Q: What does r²SCAN+rVV10 give for a surface Zr atom (bonded to 6 O, and to C of the adsorbate; 0.9 Å below the adsorbate-free surface's top heavy atom) beside intact adsorbed AlMe2Cl on pristine (-111) facet of m-ZrO2 (coverage 0.75 × 10¹⁴ cm⁻²)?
A: The distance from Zr to its nearest bonded O neighbour is 2.04 Å, the d_max(Zr–O) is 2.28 Å and the r(Zr_surf–C_ads) is 2.85 Å.